First-principles data

We ran transition-state theory on optB88-vdW//r²SCAN+rVV10 on the reaction MoCl5 → MoCl4* + Cl* at a full inhibitor layer of (dimethylamino)trimethylsilane (bound by SiMe3(NMe2) + H* → SiC3H9* + C2H7N; 3.0 per nm²) on hydroxylated monoclinic ZrO₂(-111) with 4.5 bridging OH nm⁻² (1.33 nm² supercell, gas pressure 10 Pa) (remark: not checked against measurements; from a constrained structure, not a true saddle; in the adsorbed product the ligand only bridges to the surface; the product can fall back, so it assumes a further step that takes 1 s; the top may be a constrained point on the way into the layer; with estimated vibrations) and found that its log10 of the net turnover frequency in s⁻¹ at 250 °C, neglecting competing reactions is -14.5, its log10 of the net turnover frequency in s⁻¹ at 400 °C, neglecting competing reactions is -14.4 and its log10 of the net turnover frequency in s⁻¹ at 550 °C, neglecting competing reactions is -14.3.
When K at an interstitial site complexed with C on the O site in quartz (silicon dioxide) [P3₂21] (defect charge -1, C1 point symmetry) is calculated with r2SCAN, the interatomic distance d_C–Si from the defect C, averaged over 3 adjacent Si atoms is 1.757 angstrom and the net μ_spin is 0 Bohr magnetons.
We ran r²SCAN+rVV10 on Pca2₁ HfO₂ with In on 12.5% and Ta on 12.5% of the cation sites (zero stress, single Hf₂₄In₄Ta₄O₆₄ SQS, homogeneous polarization switching via Pbcm, O ions crossing the cation planes) (remark: not checked against measurements) and found that its transition-state energy for polarization switching, relative to the initial polar state is 155.5 meV per formula unit, its energy difference between the reversed and initial states at fixed dopant positions is 1.8 meV per formula unit and its half the switched polarization along c is 68.6 μC/cm2.
When *SiF₄ → *SiF₃ + *F on t-WSi₂(112) (tetragonal phase, Si-terminated) is calculated with RPBE//rev-vdW-DF2 (remark: not checked against measurements), the ΔE of reaction with adsorbates at infinite separation is -1.00 eV.